Simulation summary

Crystal & Symmetry & Case & Method & Remark & Result \\
\hline
RbScZnBr$_{4}$Cl$_{2}$ & No. 5 & - & HSE06+BSE & - & binding energy of the lowest direct exciton 1.189 eV; energy of the lowest bright exciton 3.191 eV; refractive index at 589 nm with excitons 2.001 \\
Pt$_{4}$Si$_{3}$Ge$_{5}$ & No. 215 & - & LDA & - & density of states within about 0.4 eV of the Fermi level 0.366 states/eV per atom \\
KMg4Sb3 & R-3m & - & PBEsol & - & lowest optical phonon at the zone centre (negative if imaginary) 48.88 cm⁻¹ \\
intermetallic ScAu$_{4}$ & No. 87 & - & LAK & - & density of states within about 0.2 eV of the Fermi level 0.277 states/eV per atom \\
MoTa2CO2 & Pm & on the lattice of Ta2MoCN2 & r2SCAN & - & mean distance to the nearest neighbour 2.024 Å; mean distance from the O site to its 5 nearest neighbours 2.187 Å \\
B5PAsSb3 & R3m & +0.75% biaxial strain in the (10-10) plane & HSE06 & - & calculated band gap 1.0 eV \\
Rh2Sn3Pb & Fmm2 & - & PET-OMat-S (machine-learned potential) & - & lowest optical phonon at the zone centre (negative if imaginary) 66.03 cm⁻¹ \\
intermetallic Ti$_{2}$Ag & No. 139 & ε_[100] = +1%, uniaxial & MACE-MPA-0 (machine-learned potential) & without LO-TO splitting & highest zone-center phonon frequency 283 cm⁻¹ \\
manganese cadmium telluride MnCdTe$_{2}$ & No. 115 & - & PBEsol & - & volume 32 Å³ per atom \\
MgZnTe2 & R3m & - & HSE06 & - & calculated band gap 2.3 eV \\
zirconium titanium germanide ZrTiGe & No. 189 & - & LDA & - & volume 17 Å³ per atom \\
intermetallic FeGaAl & No. 107 & - & PBEsol+DMFT & - & calculated band gap 0.0 eV \\
barium niobium oxide Ba$_{2}$Nb$_{2}$O$_{7}$ & No. 12 & ε_[010] = +1.5%, uniaxial & PBEsol & - & volume 20 Å³ per atom \\
CaPtO3 & Cmcm & - & HSE06 & doubtful: it includes the strain energy of another functional's geometry & formation energy -1.7 eV per atom \\
intermetallic La$_{3}$Sn & No. 221 & - & HSE06 & - & density of states within about 0.2 eV of the Fermi level 1.063 states/eV per atom \\
titanium niobium tungsten nitride Ti$_{2}$NbW$_{3}$N$_{6}$ & No. 146 & - & PET-OMat-S (machine-learned potential) & without LO-TO splitting & highest zone-center phonon frequency 603 cm⁻¹ \\